Computed values

Calculations on SiMe3(NHSiMe3) adsorbed on amorphous HfO2 with 6.7 F per nm² (coverage 0.84 per nm², intact) with r2SCAN+rVV10 (remark: one small patch, and a learned potential made the glass; the surface is metastable, as it has a lower form) yield a net Bader charge of the adsorbate of 0.15 e and an adsorption-induced change in vacuum level, ΔE$_{vac}$ of -0.88 eV. With rev-vdW-DF2, we obtain for the band of the symmetric Hf-O stretch of OH bonded to two Hf (mixed with the Hf-O stretch of O bonded to two Hf; one mode per cell) at the reacting site after the step Hf-O-H* + Hf(NMe2)4 → Hf-O-Hf(NMe2)3* + HNMe2 (earlier: HfCl4 binds at O-H and loses Cl as HCl, then H2O replaces the grafted group's Cl with OH, releasing HCl (three times)) on alpha-cristobalite SiO$_{2}$ (101) surface carrying 4.9 × 10¹⁴ single silanols/cm² (simulation cell of 1.6 nm²) (remark: such values missed their lab check in r2SCAN+rVV10; the product may have lower forms; less sure, as it couples to atoms that were held) a harmonic frequency of 577 cm^-1.